DFT results

NbWTe4 (P-6m2, hexagonal), neutral native niobium interstitial, 24-atom supercell
functional: rev-vdW-DF2
density of states N(E) averaged over approximately EF ± 0.4 eV: 0.503 states/eV per atom